Computed values

rMS-RPBEl run on MoWPt4Ni3 in Cm (remark: doubtful: it includes the strain energy of another functional's geometry) finished: energy relative to the composition-weighted average of W2Pt4Ni3 and Mo2Pt4Ni3 in their C2/m forms = -0.306 meV/atom